Calculated properties

[r2SCAN+rVV10//rev-vdW-DF2] the reaction MoH2(EtCp)2(g) + 4 H2(g) → Mo(s) + 7 C2H4(g) (remark: this method missed its lab check, putting depositions too far uphill): electronic energy change of the reaction, ΔE = 2.62 eV, thermodynamic driving force as ΔG of reaction at 200 °C, each gas at 1 bar = 0.65 eV, thermodynamic driving force as ΔG of reaction at 300 °C, each gas at 1 bar = 0.15 eV, thermodynamic driving force as ΔG of reaction at 400 °C, each gas at 1 bar = -0.32 eV
[r2SCAN+rVV10//rev-vdW-DF2] the reaction TaCl5(g) + 3/2 Si3H8(g) → TaSi2(s) + 5/2 SiCl2(g) + 6 H2(g) (remark: this method missed its lab check, putting depositions too far uphill): electronic energy change of the reaction, ΔE = 2.29 eV, thermodynamic driving force as ΔG of reaction at 200 °C, each gas at 1 bar = -1.33 eV, thermodynamic driving force as ΔG of reaction at 300 °C, each gas at 1 bar = -2.00 eV, thermodynamic driving force as ΔG of reaction at 400 °C, each gas at 1 bar = -2.68 eV
[RPBE//rev-vdW-DF2] reaction Ti(N(CH3)2)4(g) + 7/2 [AlH(CH3)2]2(g) → TiAl2(s) + 4 Al(N(CH3)2)(CH3)2(g) + AlH2(CH3)(g) + 5 CH4(g) (remark: this method missed its lab check, putting depositions too far uphill): electronic energy change of the reaction, ΔE = -1.82 eV, thermodynamic driving force as ΔG of reaction at 200 °C, each gas at 1 bar = -4.85 eV, thermodynamic driving force as ΔG of reaction at 300 °C, each gas at 1 bar = -5.52 eV, thermodynamic driving force as ΔG of reaction at 400 °C, each gas at 1 bar = -6.16 eV
[r2SCAN+rVV10//rev-vdW-DF2] reaction Ir(acac)3(g) + 9/2 Al(CH3)2Cl(g) → IrAl3(s) + 3/2 AlCl3(g) + 3 CH2CCHCCH(g) + 6 CO(g) + 27/2 H2(g) + 3 CH3(g), acac: acetylacetonate (remark: this method missed its lab check, putting depositions too far uphill): electronic energy change of the reaction, ΔE = 28.56 eV, thermodynamic driving force as ΔG of reaction at 200 °C, each gas at 1 bar = 11.25 eV, thermodynamic driving force as ΔG of reaction at 300 °C, each gas at 1 bar = 8.37 eV, thermodynamic driving force as ΔG of reaction at 400 °C, each gas at 1 bar = 5.47 eV
[r2SCAN+rVV10//rev-vdW-DF2] the reaction Ru(cod)(CO)3(g) + 10 H2(g) → Ru(s) + 3 CO(g) + 8 CH4(g), cod: 1,5-cyclooctadiene (remark: this method missed its lab check, putting depositions too far uphill): electronic energy change of the reaction, ΔE = -6.44 eV, thermodynamic driving force as ΔG of reaction at 200 °C, each gas at 1 bar = -6.22 eV, thermodynamic driving force as ΔG of reaction at 300 °C, each gas at 1 bar = -6.42 eV, thermodynamic driving force as ΔG of reaction at 400 °C, each gas at 1 bar = -6.58 eV
[rev-vdW-DF2] reaction Sc(acac)3(g) + 6 AlH3(N(CH3)3)(g) → Al3Sc(s) + 3 AlH2(acac)(g) + 6 N(CH3)3(g) + 6 H2(g), acac: acetylacetonate (remark: this method missed its lab check, putting depositions too far uphill): electronic energy change of the reaction, ΔE = 0.82 eV, thermodynamic driving force as ΔG of reaction at 200 °C, each gas at 1 bar = -4.45 eV, thermodynamic driving force as ΔG of reaction at 300 °C, each gas at 1 bar = -5.45 eV, thermodynamic driving force as ΔG of reaction at 400 °C, each gas at 1 bar = -6.47 eV
[r2SCAN+rVV10//rev-vdW-DF2] reaction Rh(C2H4)2Cp(g) + 49/4 O2(g) → Rh(s) + 9 CO2(g) + 13/2 H2O(g) (remark: this method missed its lab check, putting depositions too far uphill): electronic energy change of the reaction, ΔE = -51.45 eV, thermodynamic driving force as ΔG of reaction at 200 °C, each gas at 1 bar = -52.29 eV, thermodynamic driving force as ΔG of reaction at 300 °C, each gas at 1 bar = -52.54 eV, thermodynamic driving force as ΔG of reaction at 400 °C, each gas at 1 bar = -52.79 eV
[rev-vdW-DF2] reaction Ni(iPr-dad)2(g) + 1/2 Si2H6(g) → NiSi(s) + 10/3 CH3CHCH2(g) + 2 CH3CN(g) + 2 HCN(g) + 7/2 H2(g), iPr-dad: 1,4-diisopropyl-1,4-diazabutadiene (remark: this method missed its lab check, putting depositions too far uphill): electronic energy change of the reaction, ΔE = 5.65 eV, thermodynamic driving force as ΔG of reaction at 200 °C, each gas at 1 bar = -2.55 eV, thermodynamic driving force as ΔG of reaction at 300 °C, each gas at 1 bar = -4.03 eV, thermodynamic driving force as ΔG of reaction at 400 °C, each gas at 1 bar = -5.52 eV
[optB88-vdW//rev-vdW-DF2] reaction Ru(acac)2(CO)2(g) + 8 AlH3(N(CH3)3)(g) → RuAl6(s) + 2 AlH2(acac)(g) + 8 N(CH3)3(g) + 2 CO(g) + 10 H2(g), acac: acetylacetonate (remark: this method missed its lab check, putting depositions too far uphill): electronic energy change of the reaction, ΔE = -1.27 eV, thermodynamic driving force as ΔG of reaction at 200 °C, each gas at 1 bar = -9.76 eV, thermodynamic driving force as ΔG of reaction at 300 °C, each gas at 1 bar = -11.39 eV, thermodynamic driving force as ΔG of reaction at 400 °C, each gas at 1 bar = -13.02 eV
[optB88-vdW//rev-vdW-DF2] reaction Ir(C2H4)2(acac)(g) + 3 NH3(g) → Ir(s) + 2 C2H4(g) + 3 HCN(g) + 2 CO(g) + 13/2 H2(g), acac: acetylacetonate (remark: this method missed its lab check, putting depositions too far uphill): electronic energy change of the reaction, ΔE = 8.94 eV, thermodynamic driving force as ΔG of reaction at 200 °C, each gas at 1 bar = 0.85 eV, thermodynamic driving force as ΔG of reaction at 300 °C, each gas at 1 bar = -0.47 eV, thermodynamic driving force as ΔG of reaction at 400 °C, each gas at 1 bar = -1.81 eV
[RPBE//rev-vdW-DF2] reaction 2 RuCp2(g) + 3 SiH4(g) → Ru2Si3(s) + 2 CpH(g) + 5 C2H4(g) (remark: this method missed its lab check, putting depositions too far uphill): electronic energy change of the reaction, ΔE = -3.85 eV, thermodynamic driving force as ΔG of reaction at 200 °C, each gas at 1 bar = -5.14 eV, thermodynamic driving force as ΔG of reaction at 300 °C, each gas at 1 bar = -5.55 eV, thermodynamic driving force as ΔG of reaction at 400 °C, each gas at 1 bar = -5.94 eV
[RPBE//rev-vdW-DF2] reaction Ta(CH3)3Cl2(g) + H2(g) → Ta(s) + 3 CH3(g) + 2 HCl(g) (remark: this method missed its lab check, putting depositions too far uphill): electronic energy change of the reaction, ΔE = 6.05 eV, thermodynamic driving force as ΔG of reaction at 200 °C, each gas at 1 bar = 3.77 eV, thermodynamic driving force as ΔG of reaction at 300 °C, each gas at 1 bar = 3.35 eV, thermodynamic driving force as ΔG of reaction at 400 °C, each gas at 1 bar = 2.93 eV
[optB88-vdW//rev-vdW-DF2] the reaction Ni(dmap)2(g) + 2 SiH4(g) → NiSi2(s) + CH3N(CH3)CH2C(CH3)O(g) + CH3CHCH2(g) + CH3NCH2(g) + 4 H2(g) + H2O(g), dmap: 1-dimethylamino-2-propoxide (remark: this method missed its lab check, putting depositions too far uphill): electronic energy change of the reaction, ΔE = 0.52 eV, thermodynamic driving force as ΔG of reaction at 200 °C, each gas at 1 bar = -3.67 eV, thermodynamic driving force as ΔG of reaction at 300 °C, each gas at 1 bar = -4.46 eV, thermodynamic driving force as ΔG of reaction at 400 °C, each gas at 1 bar = -5.25 eV
[optB88-vdW//rev-vdW-DF2] the reaction MoCl4(g) + Si3H8(g) → MoSi2(s) + SiCl4(g) + 4 H2(g) (remark: this method missed its lab check, putting depositions too far uphill): electronic energy change of the reaction, ΔE = -4.03 eV, thermodynamic driving force as ΔG of reaction at 200 °C, each gas at 1 bar = -5.21 eV, thermodynamic driving force as ΔG of reaction at 300 °C, each gas at 1 bar = -5.43 eV, thermodynamic driving force as ΔG of reaction at 400 °C, each gas at 1 bar = -5.65 eV
[rev-vdW-DF2] reaction Ir(CH2CHCH2)3(g) + AlCl3(g) + 3 H2(g) → IrAl(s) + 9/2 C2H4(g) + 3 HCl(g) (remark: this method missed its lab check, putting depositions too far uphill): electronic energy change of the reaction, ΔE = 0.99 eV, thermodynamic driving force as ΔG of reaction at 200 °C, each gas at 1 bar = -1.08 eV, thermodynamic driving force as ΔG of reaction at 300 °C, each gas at 1 bar = -1.52 eV, thermodynamic driving force as ΔG of reaction at 400 °C, each gas at 1 bar = -1.96 eV
[r2SCAN+rVV10//rev-vdW-DF2] formation of solid RhAl from gaseous RhH(PF3)4 and AlH(CH3)2 with release of 4 PF3(g) and 2 CH4(g) (remark: this method missed its lab check, putting depositions too far uphill): electronic energy change of the reaction, ΔE = -1.49 eV, thermodynamic driving force as ΔG of reaction at 200 °C, each gas at 1 bar = -4.07 eV, thermodynamic driving force as ΔG of reaction at 300 °C, each gas at 1 bar = -4.60 eV, thermodynamic driving force as ΔG of reaction at 400 °C, each gas at 1 bar = -5.10 eV
[optB88-vdW//rev-vdW-DF2] reaction 3 IrCp(CO)2(g) + 10 SiH3Cl(g) → Ir3Si5(s) + 3 CpH(g) + 5 SiCl2(g) + 6 CO(g) + 27/2 H2(g) (remark: this method missed its lab check, putting depositions too far uphill): electronic energy change of the reaction, ΔE = 4.78 eV, thermodynamic driving force as ΔG of reaction at 200 °C, each gas at 1 bar = -4.60 eV, thermodynamic driving force as ΔG of reaction at 300 °C, each gas at 1 bar = -6.37 eV, thermodynamic driving force as ΔG of reaction at 400 °C, each gas at 1 bar = -8.15 eV
[r2SCAN+rVV10//rev-vdW-DF2] reaction WCl6(g) + 5 SiH3CH3(g) → WSi2(s) + 3 SiCl2(g) + 15/2 H2(g) + 5 CH3(g) (remark: this method missed its lab check, putting depositions too far uphill): electronic energy change of the reaction, ΔE = 10.49 eV, thermodynamic driving force as ΔG of reaction at 200 °C, each gas at 1 bar = 3.47 eV, thermodynamic driving force as ΔG of reaction at 300 °C, each gas at 1 bar = 2.20 eV, thermodynamic driving force as ΔG of reaction at 400 °C, each gas at 1 bar = 0.93 eV
[optB88-vdW//rev-vdW-DF2] reaction Ti(CH3)Cl3(g) + 7/6 Si3H8(g) → TiSi2(s) + 3/2 SiCl2(g) + 25/6 H2(g) + CH4(g) (remark: this method missed its lab check, putting depositions too far uphill): electronic energy change of the reaction, ΔE = 0.88 eV, thermodynamic driving force as ΔG of reaction at 200 °C, each gas at 1 bar = -1.50 eV, thermodynamic driving force as ΔG of reaction at 300 °C, each gas at 1 bar = -1.96 eV, thermodynamic driving force as ΔG of reaction at 400 °C, each gas at 1 bar = -2.42 eV
[RPBE//rev-vdW-DF2] reaction Co(iPr-amd)2(g) + 2 SiH3CH3(g) → CoSi2(s) + 2 CH3CCH(g) + 4 CH3CN(g) + 2 C2H4(g) + 9 H2(g), iPr-amd: N,N'-diisopropylacetamidinate (remark: this method missed its lab check, putting depositions too far uphill): electronic energy change of the reaction, ΔE = 8.40 eV, thermodynamic driving force as ΔG of reaction at 200 °C, each gas at 1 bar = -3.12 eV, thermodynamic driving force as ΔG of reaction at 300 °C, each gas at 1 bar = -5.11 eV, thermodynamic driving force as ΔG of reaction at 400 °C, each gas at 1 bar = -7.11 eV
[r2SCAN+rVV10//rev-vdW-DF2] the reaction Ti(CH3)2Cp2(g) + 3 Al(C2H5)3(g) → Al3Ti(s) + 12/5 CpH(g) + 9 C2H4(g) + 53/10 H2(g) (remark: this method missed its lab check, putting depositions too far uphill): electronic energy change of the reaction, ΔE = 10.63 eV, thermodynamic driving force as ΔG of reaction at 200 °C, each gas at 1 bar = 1.33 eV, thermodynamic driving force as ΔG of reaction at 300 °C, each gas at 1 bar = -0.30 eV, thermodynamic driving force as ΔG of reaction at 400 °C, each gas at 1 bar = -1.91 eV
[optB88-vdW//rev-vdW-DF2] reaction Ta(N(CH3)2)5(g) + 4 [Al(CH3)2Cl]2(g) + 2 H2(g) → Al3Ta(s) + Al(CH3)3(g) + 4 Al(CH3)Cl2(g) + 5 CH3NCH2(g) + 9 CH4(g) (remark: this method missed its lab check, putting depositions too far uphill): electronic energy change of the reaction, ΔE = 6.52 eV, thermodynamic driving force as ΔG of reaction at 200 °C, each gas at 1 bar = -2.14 eV, thermodynamic driving force as ΔG of reaction at 300 °C, each gas at 1 bar = -3.85 eV, thermodynamic driving force as ΔG of reaction at 400 °C, each gas at 1 bar = -5.52 eV
[r2SCAN+rVV10//rev-vdW-DF2] reaction 3 MoOCl4(g) + SiCl4(g) + 11 H2(g) → Mo3Si(s) + 16 HCl(g) + 3 H2O(g) (remark: this method missed its lab check, putting depositions too far uphill): electronic energy change of the reaction, ΔE = 3.84 eV, thermodynamic driving force as ΔG of reaction at 200 °C, each gas at 1 bar = 1.13 eV, thermodynamic driving force as ΔG of reaction at 300 °C, each gas at 1 bar = 0.45 eV, thermodynamic driving force as ΔG of reaction at 400 °C, each gas at 1 bar = -0.21 eV
[r2SCAN+rVV10//rev-vdW-DF2] the reaction 2 Ni(CH2CHCH2)2(g) + SiH3CH3(g) → Ni2Si(s) + 7/2 CH3CHCH2(g) + 1/2 CH2CCH2(g) + CH3(g) (remark: this method missed its lab check, putting depositions too far uphill): electronic energy change of the reaction, ΔE = -2.15 eV, thermodynamic driving force as ΔG of reaction at 200 °C, each gas at 1 bar = -3.73 eV, thermodynamic driving force as ΔG of reaction at 300 °C, each gas at 1 bar = -4.08 eV, thermodynamic driving force as ΔG of reaction at 400 °C, each gas at 1 bar = -4.42 eV
[rev-vdW-DF2] reaction 17/4 TaSi2(s) + Ta(N(CH3)2)5(g) → 5/4 Si3N4(s) + 19/4 SiC(s) + 21/4 TaC(s) + 15 H2(g) (remark: this method missed its lab check, putting depositions too far uphill): electronic energy change of the reaction, ΔE = -8.62 eV, thermodynamic driving force as ΔG of reaction at 200 °C, each gas at 1 bar = -19.12 eV, thermodynamic driving force as ΔG of reaction at 300 °C, each gas at 1 bar = -20.62 eV, thermodynamic driving force as ΔG of reaction at 400 °C, each gas at 1 bar = -22.16 eV
[RPBE//rev-vdW-DF2] the reaction CoCp2(g) + 47/14 Al(CH3)3(g) → CoAl(s) + 33/14 Al(CH3)2Cp(g) + 25/7 CH4(g) (remark: this method missed its lab check, putting depositions too far uphill): electronic energy change of the reaction, ΔE = -3.35 eV, thermodynamic driving force as ΔG of reaction at 200 °C, each gas at 1 bar = -3.52 eV, thermodynamic driving force as ΔG of reaction at 300 °C, each gas at 1 bar = -3.57 eV, thermodynamic driving force as ΔG of reaction at 400 °C, each gas at 1 bar = -3.62 eV